## 4H-SiC, iridium-for-silicon substitution, most favourable atomic arrangement for each defect charge
HSE06 hybrid DFT results
remark: not checked against measurements
relaxation volume (charge -1, Fermi level at the valence band top): 6.8 Å³
relaxation volume (charge -1, Fermi level at the conduction band bottom): 6.4 Å³
slope of the formation energy with tensile biaxial strain in the (001) plane (charge -1, Fermi level at the valence band top): -115 meV/%
slope of the formation energy with tensile strain under uniaxial stress along [100] (charge -1, Fermi level at the valence band top, minimum over orientations): -84 meV/%
slope of the formation energy with tensile strain under uniaxial stress along [100] (charge -1, Fermi level at the valence band top, maximum over orientations): -26 meV/%